Computed values

Formula; Functional; Remark; Shortest interatomic distance to Co at the top of the lowest hopping barrier [Å]; Height h at the TS of the most favorable hop, above the top atom of the clean surface [Å]; Bader charge in the transition state (TS) of the easiest hop [e]; Unsigned Hirshfeld spin moment of the adatom in the transition state for the easiest hop [Bohr magnetons]
single Mo atom adsorbed on a pseudomorphic Co bilayer on Cu(111); DFT (PBEsol); the added element's arrangement is assumed; 2.15; 1.53; 0.41; 0.79